With B2GP-PLYP-D3(BJ)//ωB97X-D3(BJ), we obtain for gaseous GeMe3(StBu) (name: (tert-butanethiolato)trimethylgermane) (remark: not checked against measurements) an IE_v of 8.20 eV and an ionization energy (adiabatic) of 7.93 eV.

With GGA-PBEsol, we obtain for a V(Zr) center in orthorhombic ZrAl [Cmcm] (remark: not checked against measurements; its lowest form is Al vacancy plus Al on Zr's site) a binding energy (Al vacancy and Al on Zr's site, positive means attraction) of 0.58 eV.

Calculations on a F(i) center in orthorhombic HfO2 [Pca21] with DD-RSH-CAM (remark: a lower state may be missing; this method missed its lab check) yield an ε(1-/1+) − Ev of 2.46 eV and an Ec − ε(1-/1+) of 4.65 eV.

With HSE06 on r²SCAN geometries, we obtain for a Ga atom (bonded to 4 O; 3.52 Å from the defect) at an O vacancy (charge 0; the missing O was bonded to 1 In and 2 Ga; nearest metals Ga at 1.6 Å, In at 1.7 Å, Ga at 2.5 Å, Zn at 3.0 Å and Ga at 3.5 Å) in amorphous InGaZnO4 of low density (5.53 g/cm³) (remark: such values missed their lab check; a learned potential made the glass) a ⁷¹Ga quadrupole coupling constant (C_Q) of 12.2 MHz.

With r²SCAN-D4//ωB97X-D3(BJ), we obtain for the gas-phase dissociation GaMe2(NH2) → GaMe(NH2) + CH3 (remark: not checked against measurements) a bond dissociation energy at 0 K of 3.02 eV.

Calculations on the clean AlN(10-10) surface with an adsorbed Mn_3 cluster (lowest total energy among the structures sampled, no cluster-surface reaction) with GGA-PBEsol (remark: the same calculation in r2SCAN+rVV10 missed its lab check; the flat form isn't level) yield a per-atom dissociation energy of the supported cluster into isolated adatoms of 0.48 eV, a detachment energy of one atom to an isolated adatom of 0.55 eV and a binding energy per atom relative to free atoms (positive = bound) of 2.83 eV.

Calculations on a surface Ge atom (bonded to 2 Ge and Si; 0.2 Å above the adsorbate-free surface's top heavy atom) beside reacted 1,3-dimethylimidazol-2-ylidene (turned into C5H9N2 (with H from the slab, with no bond to the surface)) on Si0.5Ge0.5(100)-(2×1):H with one H per dimer atom (coverage 0.82 × 10¹⁴ cm⁻²) with r²SCAN on r²SCAN+rVV10 geometries (remark: one random arrangement of the alloy; other products may be lower) yield a Bader effective charge of germanium in the ground state of 0.01 e and a Bader charge on Ge in the core-hole state, including the charge of the hole of -0.37 e.

Calculations on an O atom (neighbours Zn at 1.89 Å (which has 4 O), Zn at 1.96 Å (5 O), In at 1.98 Å (5 O); 2.5 Å from the defect) at an O vacancy holding one H (charge -1; as H on metal; the missing O was bonded to 4 In; nearest metals Ga at 1.7 Å, In at 1.7 Å, In at 1.8 Å, In at 3.2 Å and Zn at 3.6 Å) in In-Ga-Zn oxide (amorphous, 4:1:1 metal atomic ratio) with r²SCAN (remark: such values missed their lab check; a learned potential made the glass; it may ionize in a larger cell; metals trap two of the electrons, and in HSE06 such forms are almost never as stable as charge +1) yield a ¹⁷O NMR quadrupolar coupling parameter C_Q of -4.74 MHz and an EFG asymmetry parameter η of 0.85.